Simulation summary

*CH₂C(CH)O → *CH₂C(C)O + *H over Ru(101̄1) by r2SCAN+rVV10//rev-vdW-DF2 (remark: the same calculation in rev-vdW-DF2 missed its lab check) → activation barrier from the adsorbed reactant 0.34 eV